Simulation summary

crystal & symmetry & method & E_g^dir (evGW₀) [eV] \\
\hline
antifluorite disodium oxide & - & evGW0 from r2SCAN & 4.92 \\
Li2Pt3S4 & P21/c, No. 14 & evGW0 from r2SCAN & 1.92 \\
strontium metasilicate & Cm, No. 8 & evGW0 from PBE & 7.85 \\